DFT results

- Ca2ZrF8 (calcium zirconium fluoride) (No. 121): r2SCAN density 3.54 g/cm³, energy above competing phases 35 meV/atom, cohesive energy 5.68 eV/atom
- Nb2Ti3Ni3Li4O16 (No. 8): r2SCAN+U density 4.35 g/cm³, energy above competing phases 36 meV/atom